Computed values

DFT (r2SCAN) predicts that FeTi2N3 (space group P21/m) has a heat of formation of -1.31 eV/atom.

DFT (r2SCAN) predicts that the (100) surface of Sr5O2(AsO4)2 (space group P21) has a surface energy σ of 0.59 J/m^2.

DFT (r2SCAN) predicts that Ni16Ag3Sn3As7 (space group R3m) has a K0 of 148 GPa.

the study of a defect in DD-RSH-CAM (on r2SCAN's structures) gives S vacancy in LiCuMgSnS4 (space group Pc) a depth of the defect donor level below the conduction band edge (DD-RSH-CAM functional) of 2.25 eV and a DD-RSH-CAM energy separation between the deepest anion vacancy level and the nearer band edge of 0.83 eV.

DFT (r2SCAN) gives Li9Mg8Ni2 (space group Cmmm) a K0 of 29 GPa.

DFT (r2SCAN) predicts that ScGaO3 (space group P63/mmc) has a heat of formation of -2.96 eV/atom.

DFT (r2SCAN) predicts that NaLi2In3Rh4F24 (space group R-3) has a K0 of 54 GPa.

DFT (r2SCAN) gives Ag3CdGa2Te6 (space group Pm) a K0 of 44 GPa.

PBE0 gives CaLuHfO3N (space group Pnma) a heat of formation of -3.02 eV/atom.

DFT (r2SCAN) gives a Sc2InGe2(211) slab (space group P4/mbm) a work function Φ of 4.14 eV.

hybrid DFT (HSE06) predicts that KZn2ScSe4 (space group P-3m1) has a computed lowest direct bandgap of 2.45 eV, a computed Eg (with SOC) of 2.21 eV, a density ρ of 4.43 g/cm3 and an E_hull (compound itself excluded from the hull) of 35 meV atom⁻¹.

DFT (r2SCAN) predicts that a Mn3Fe2Ge3(10-12) slab (space group P63/mcm) has a surface energy σ of 1.31 J/m^2.